Simulation summary

| Compound | Symmetry | Case | Theory | Remark | Result |
|---|---|---|---|---|---|
| O-site N with added F close to the a-Al2O3/a-InGaZnO4 interface | - | 0.2 Å into the amorphous InGaZnO4 from interface 1 | HSE06 | one site in one model; includes a wider rearrangement of the stack; its depth differs with its charge; not checked against measurements | passivation reaction energy (negative if exothermic) exchanging atoms with F2 molecules (Fermi level at mid-gap of amorphous InGaZnO4) -2.95 eV; passivation reaction energy (negative if exothermic) from HF, releasing 1/2 H2 (Fermi level at mid-gap of amorphous InGaZnO4) -0.05 eV |
| (2×1)-reconstructed Si0.5Ge0.5(100) with each dimer atom capped by a single H | - | Si atom (in Cl3Si; bonded to 3 Cl, and to Si of the surface) of the adsorbed product of the step Si-H* + SiCl4 → Si-SiCl3* + HCl, coverage 0.82 per nm² | r²SCAN ΔSCF on r²SCAN+rVV10 geometries | not checked against measurements; one random arrangement of the alloy; the product may have lower forms | core-level Si 2p3/2 binding-energy shift (relative to Si bonded to 4 Cl in gaseous SiCl4) -3.24 eV; initial-state part of the Si 2p3/2 shift (relative to Si bonded to 4 Cl in gaseous SiCl4) -1.19 eV; final-state (screening) part of the Si 2p3/2 shift (relative to Si bonded to 4 Cl in gaseous SiCl4) -2.05 eV |
| h-boron nitride | P63/mmc | complex formed by N-site C and N-site C (CN–CN), at the measured lattice, charge +1, spin 1/2, about C2v symmetry | DD-PBE0 on HSE06 geometries | - | net spin on all the B atoms 0.14 electrons; net spin on all the C atoms 0.55 electrons; net spin on all the N atoms 0.31 electrons |
| OsAl | Pm-3m | vacancy-mediated migration of Mo, starting from Mo on Os's site and a vacancy of Os, whose lowest pair has Mo moved to Al's site, rich limits set by the pure elements or spontaneous vacancies, ignoring other compounds | RPBE on r²SCAN geometries | the same calculation in r2SCAN missed its lab check; an upper bound; diffusion in real samples may be far faster | activation energy of diffusion with equilibrium vacancies (Os-rich) 3.78 eV; activation energy of diffusion with equilibrium vacancies (Al-rich) 3.06 eV |
| amorphous gallium-zinc oxide (2:1 Ga:Zn) | - | Ga atom (neighbours O at 1.83, 1.85 and 1.93 Å; nearest metal Zn at 2.96 Å; 1.9 Å from the defect) with the most spin in its sphere at an O vacancy holding one H (charge 0; as H on metal; the missing O was bonded to 2 Ga and 1 Zn; nearest metals Ga at 1.7 Å, Ga at 1.9 Å, Zn at 2.0 Å, Zn at 3.1 Å and Ga at 3.3 Å) | LAK on r²SCAN geometries | a learned potential made the glass; it may ionize in a larger cell; this form is never the stable one in HSE06 | net s spin on the atom (in its PAW sphere) 0.155 electrons; net p spin on the atom (in its PAW sphere) 0.127 electrons; net d spin on the atom (in its PAW sphere) 0.003 electrons |
| carbon | Fd-3m | interstitial oxygen atom at a 30° Shockley partial dislocation, Burgers vector 1/6⟨112⟩, line along ⟨110⟩, glide plane (111), core structure: glide set, with its core atoms paired along the line, one defect per 10.1 Å of line | r²SCAN | - | distance from O to its nearest atom (at the core, charge 0) 1.32 Å; Löwdin charge of O (at the core, charge 0) -0.31 e; distance of its best site from the core's centre (charge 0) 1.1 Å; excess Voronoi volume of its best site in the clean core (charge 0) 7.1 % |
| In-site Sn with added F close to the a-HfO2/a-In2O3 interface | - | 0.3 Å into the amorphous In2O3 from interface 1 | HISS | one site in one model; a metastable level in HSE06; the glass itself may hold the carrier; includes a wider rearrangement of the stack; involves a charge at which the stack's own anions bond to each other; the same calculation in HSE06 missed its lab check | transition level above valence band of amorphous In2O3 (+2/+1) 1.98 eV |
| 3C-gallium phosphide | - | complex formed by P-site N and Ga-site Si (NP–SiGa), charge 0, spin 1/2, about Cs symmetry, nucleus: Ga with 1 N at 2.12 Å and 3 P at 2.39 to 2.41 Å, 3.29 Å from the atom with the most spin | r²SCAN on HSE06 geometries | probably depends on the cell's size; rough, as it's sensitive to the k-mesh; the isotropic part lacks core polarization; in a test radical the isotropic part was over 25% off the all-electron value | isotropic ⁶⁹Ga hyperfine coupling a 204 MHz; axial ⁶⁹Ga hyperfine coupling b (A∥ = a + 2b) 7.37 MHz |
| initially bare α-Al2O3(0001), then modified (O replaced by 2 F: 5.1 per nm²) | - | recoil ejection of AlF from the surface, kick along the outward normal to the group AlF as a whole with ligands that it shared with its neighbours, which has 2 Al-O, 2 Al-F and 1 F-Al bonds to the surface and whose Al lies 1.70 Å below the highest atom, 1.37 nm² cell at 0 K, one trajectory after a recoil of 16.07 eV | r²SCAN molecular dynamics | - | gain in potential energy (at 76.22 fs) 10.59 eV; gain in potential energy (at 92.31 fs) 11.57 eV; gain in potential energy (at 114.27 fs) 12.33 eV; gain in potential energy (at 153.56 fs) 11.60 eV |
| Si(111), with one H on each top Si atom | - | Ta atom (bonded to 5 F and H) of intact adsorbed TaF5, coverage 0.87 per nm² | PBEsol ΔSCF on r²SCAN+rVV10 geometries | not checked against measurements; less sure, as electrons probably drifted into a level that the hole pulls down; less sure for a transition metal in a compound | core-level Ta 4f7/2 binding-energy shift (relative to Ta bonded to 5 F in gaseous TaF5) -2.69 eV |
| silicon carbide | F-43m | Si-site Fe impurity at the Lomer edge dislocation with C core, Burgers vector 1/2⟨110⟩, line along ⟨110⟩, glide plane (001), core structure: 5/7 ring, one defect per 12.3 Å of line | r²SCAN | this method missed its lab check in Si; the crystal between the cell's cores is strongly sheared | binding energy to the dislocation (positive if they attract, charge -1) 1.41 eV; binding energy to the dislocation (positive if they attract, charge +1) 1.08 eV; binding energy to the dislocation (positive if they attract, charge 0) 1.04 eV |
| ZB gallium arsenide | - | complex formed by a Ga-on-As antisite defect and an As vacancy (GaAs–VAs), charge +2, spin 1/2, about Cs symmetry, nucleus: Ga with 4 As at 2.45 to 2.47 Å, 6.15 Å from the atom with the most spin, mean of 2 alike | PBEsol on HSE06 geometries | probably depends on the cell's size | net spin on the atom (in its Voronoi cell) 0.018 electrons |